formula  space group  case  method  remark  average electron effective mass [m_0]
Y2ScIn3N6  C2  +0.8% uniaxial strain along [001]  GGA-PBEsol  -  0.17
In<sub>3</sub>GaSe<sub>4</sub>  P3m1, No. 156  -  PBE+D3(BJ)  doubtful: the gap is so narrow that the bands may be inverted  0.07
SnGeSSe  Pm  +3% biaxial strain in the (001) plane  rVV10  -  0.29
Sc5In2N7  R-3m  -  LDA  doubtful: the gap is so narrow that the bands may be inverted  0.32
PbSrTi2O6  P-6m2  -  r²SCAN  -  0.92
GeSiO<sub>4</sub>  I4<sub>1</sub>md, No. 109  fixed SnSiO<sub>4</sub> cell  SCAN  -  0.21
LaAgO2  R-3m  -  r²SCAN  -  0.77
HfGeSi<sub>2</sub>O<sub>8</sub>  Imm2, No. 44  under biaxial strain of -1% in the (001) plane  AM05  -  0.39
Sr2ZnMoO6  Fm-3m  -3% biaxial strain in the (110) plane, other dimensions held  GGA-PBE  doubtful  1.57
BaSrAsI  R3m, No. 160  -  GLLB-SC  -  0.46
half-Heusler TiCoAs  -  -  GGA-PBE  -  2.88
ZnInGaTe<sub>4</sub>  C2, No. 5  -  LAK  doubtful  0.25